Calculated properties

Compound & Symmetry & Case & Method & Remark & Result \\
\hline
YPd6Sb & No. 123 & +1.2% axial strain in the [001] direction & PBEsol & - & volume 16.3 Å³/atom \\
TiRuRhB & No. 216 & - & PET-OMat-S (machine-learned potential) & - & bulk modulus 247 GPa \\
CaCd2S3 & No. 12 & - & r2SCAN & without LO-TO splitting & top optical phonon 282 cm-1 \\
Cu2AlInO4 & No. 166 & lattice fixed to that of Cu2InGaO4 & r2SCAN+D3(BJ)-ATM & - & mean electron mass 0.66 m_e \\